Computed values

| compound | space group | functional | hardness (Vickers, empirical estimate) [GPa] | longitudinal sound velocity v_l (polycrystalline) [km/s] | transverse elastic wave velocity in the polycrystal [km/s] | Debye characteristic temperature from elastic data [K] | measured |
|---|---|---|---|---|---|---|---|
| zinc-blende GaSb | F-43m | DFT (LDA) | 4.857 | 4.116 | 2.386 | 259.2 | Knoop hardness 450 kgf/mm², or 4.41 GPa (25 g load, orientation-dependent), longitudinal speed of sound 4.26 km/s (298 K), transverse speed of sound 2.52 km/s, Debye temperature 266 K (zincblende, 300 K) |